When interstitial Si in MgZnSe2 in P-4m2 (an ordered alloy) is calculated with r2SCAN+rVV10, the silicon Bader net charge at a total defect charge of +2 is 0.64 e, the silicon Bader net charge at a total defect charge of +1 is 0.55 e, the silicon Bader net charge at a total defect charge of 0 is 0.28 e and the silicon Bader net charge at a total defect charge of -2 is -0.57 e. When an interstitial Si atom (Si_{i}) in zinc-blende ZnS in F-43m is calculated with r2SCAN (remark: the guest may have taken a host atom's site; this charge state isn't settled), the silicon Bader net charge at a total defect charge of +4 is 2.68 e, the silicon Bader net charge at a total defect charge of +2 is 1.75 e and the silicon Bader net charge at a total defect charge of -2 is 0.37 e.